cubic CrFe2Si (space group Fm-3m) / r2SCAN and PBEsol+U / wavenumber of the most intense infrared band 352 cm^-1 / integrated intensity of the strongest infrared absorption band 4480 km/mol / total IR intensity 7428 km/mol / max. polar LO freq. 457 cm^-1
V2O5 (space group Fdd2) / r2SCAN meta-GGA / wavenumber of the most intense infrared band 679 cm^-1 / integrated intensity of the strongest infrared absorption band 4504 km/mol / total IR intensity 10123 km/mol / max. polar LO freq. 1105 cm^-1
Ba3(BO3)P (space group P63/mmc) / r2SCAN meta-GGA / wavenumber of the most intense infrared band 1201 cm^-1 / integrated intensity of the strongest infrared absorption band 3564 km/mol / total IR intensity 6363 km/mol / max. polar LO freq. 1246 cm^-1
Ba3VS5 (space group Pnma) / r2SCAN+rVV10 and HSE06 / wavenumber of the most intense infrared band 457 cm^-1 / integrated intensity of the strongest infrared absorption band 830 km/mol / total IR intensity 3472 km/mol / max. polar LO freq. 504 cm^-1
orthorhombic La2CoO4 (space group Cmce) / r2SCAN+U and HSE06 / wavenumber of the most intense infrared band 226 cm^-1 / integrated intensity of the strongest infrared absorption band 1924 km/mol / total IR intensity 6018 km/mol / max. polar LO freq. 673 cm^-1
orthorhombic CaF8Y2 (space group Fmm2) / r2SCAN meta-GGA / wavenumber of the most intense infrared band 378 cm^-1 / integrated intensity of the strongest infrared absorption band 708 km/mol / total IR intensity 3357 km/mol / max. polar LO freq. 540 cm^-1
Mg2Al2S5 (space group P-3m1) / r2SCAN+rVV10 and r2SCAN / wavenumber of the most intense infrared band 364 cm^-1 / integrated intensity of the strongest infrared absorption band 1602 km/mol / total IR intensity 4219 km/mol / max. polar LO freq. 596 cm^-1
gamma-Ca2O4Si (space group Pnma) / r2SCAN meta-GGA / wavenumber of the most intense infrared band 852 cm^-1 / integrated intensity of the strongest infrared absorption band 721 km/mol / total IR intensity 4372 km/mol / max. polar LO freq. 1014 cm^-1